First-principles data

Crystal  Symmetry  Method  Result
HfMnB<sub>4</sub>  #65  r2SCAN  incompressibility 237 GPa
Y<sub>7</sub>B  #166  r2SCAN  volume 29.2 Å^3/atom